DFT results

Sc4PdAg3 (space group #123), neutral silver-on-scandium antisite defect (8-fold site), 32-atom supercell / MS-B86bl / electronic density of states near the Fermi level (within about 0.4 eV): 0.748 states/eV per atom
Cd4Hg4S5Te3 (space group #6), neutral sulfur vacancy (site 4 of 5), supercell size: 32 atoms, reference: pure elements / DFT (r2SCAN) / defect formation energy: 1.2 eV
V2TaNb2C5 (space group #12), neutral vanadium vacancy, supercell size: 30 atoms, reference: pure elements / PET-OMAD-S (machine-learned potential) / defect formation energy: 4.5 eV
Tl2Au4S3 (space group #59), neutral sulfur-on-gold antisite defect (site 1 of 2), supercell size: 36 atoms, reference: pure elements / DFT (r2SCAN) / defect formation energy: 1.4 eV
BaY2Ag3, (110) slab, ~8 Å thick, indexed on the ordered crystal's axes / hybrid DFT (HSE06) / electronic density of states near the Fermi level (within about 0.2 eV): 0.820 states/eV per atom
MgTaGe, (001) film, about 14 Å thick (on the ordered crystal's own axes) / DFT-PBEsol / electronic density of states near the Fermi level (within about 0.2 eV): 0.578 states/eV per atom
SrMg8Zn4 (space group #12), neutral magnesium self-interstitial, supercell size: 26 atoms, reference: pure elements / DFT-PBEsol (remark: doubtful) / defect formation energy: 1.2 eV
FeGa (space group R-3m), Os substituting for Fe (site 2 of 3), 1 in 13 / DFT-PBEsol / electronic density of states near the Fermi level (within about 0.4 eV): 0.741 states/eV per atom / near-EF spin polarization: -30.12 % / total spin magnetic moment of the cell: 21.26 μ_B / maximum local spin moment: 2.092 μ_B